First-principles data

Mg atom at the [1-210]-axis symmetric tilt grain boundary on the (10-13) plane of hcp Ru, optimal segregation site, A = 0.67 nm² per solute atom | r2SCAN | shortest Mg-Ru distance from the solute: 2.76 Å | Bader charge of the Mg solute: 1.60 e | Voronoi volume of the Mg solute: 15.5 Å³